Calculations on the tetragonal Ti2NiAu(110) surface (P4mm) (d_slab = 6.7 Å) with BEEF-vdW (remark: doubtful: it includes the strain energy of another functional's geometry) yield a surface energy σ of 1.61 J m-2. Calculations on a neutral oxygen vacancy (VO) (next to 1 Mo and 2 Nb) in tetragonal NbMoO4 (I-4m2) (30-atom simulation cell) with r²SCAN+rVV10 yield a density of electronic states g(E) within roughly 0.4 eV on either side of the Fermi level of 0.242 states/eV per atom. With r²SCAN+SOC, we obtain for a neutral titanium vacancy (Vac_Ti) (13-fold site) in hexagonal Ti6VSb2 (P-62m) (27-atom cell, chemical potentials of the pure elements) (remark: doubtful: it includes the strain energy of another functional's geometry) a formation enthalpy of 2.23 eV. Calculations on the (010) surface of CsK2Br3 (Immm) (13.7 Å film) with DFT-HSE06 yield a mean nearest-neighbor separation of 3.376 angstrom, a height difference between the highest and lowest nuclei in the film of 10.84 angstrom and a shortest interatomic distance of 3.324 angstrom. Calculations on the cubic CaTiF6(001) surface (Fm-3m) (d_slab = 4.1 Å) with DFT (LDA) yield an electron affinity (EA) of 4.26 eV. Calculations on VPd2Ag (Cmmm) with DFT-PBEsol yield a volume per atom of 14.6 Å³/atom. With SevenNet-0+D3(BJ) (machine-learned potential), we obtain for trigonal Rb2KNb3O9 (P3m1) a K0 of 113 GPa. With DFT-PBEsol, we obtain for a phosphorus substitutional on bismuth (PBi) in tetragonal Pd5ZnBi (P4/mmm) (1 of 4 replaced) an energy of substitution of -0.23 eV. Calculations on orthorhombic Au8CuSn2 (Immm) with DFT-HSE06 yield a density of electronic states g(E) within roughly 0.4 eV on either side of the Fermi level of 0.253 states/eV per atom. Calculations on the rhombohedral SrIn2P2(11-20) surface (R-3m) (d_slab = 8.2 Å) with r²SCAN+D3(BJ)-ATM yield a surface energy σ of 0.89 J m-2. With DFT-HSE06, we obtain for the tetragonal SrYGa4(100) surface (I-4m2) (d_slab = 6.3 Å) a theoretical E_gap of 0.00 eV. Calculations on the (100) surface of PtSnS (Pca21) (12.2 Å film) with MS0 (remark: doubtful: it includes the strain energy of another functional's geometry) yield a surface energy σ of 1.14 J m-2.